Simulation summary

hexafluoroacetylacetone (enol) adsorbed on α-cristobalite SiO2(101) with 4.9 F per nm², coverage 0.61 per nm², intact | r2SCAN+rVV10 | shortest nonbonded distance from adsorbate H to surface O 2.49 Å | largest change in C-F bond length on adsorption 0.023 Å
hafnium oxide (No. 29), Sc–Ti complex (Sc_{Hf}–Ti_{Hf}), charge 0, spin 1/2, about C1 symmetry, nucleus: Hf with 7 O at 2.02 to 2.30 Å, 2.3 Å from the atom with the most spin | DD-PBE0 on HSE06 geometries (remark: a lower, rearranged state exists; the electron may be partly the host's own) | net spin on the atom (in its Voronoi cell) -0.010 electrons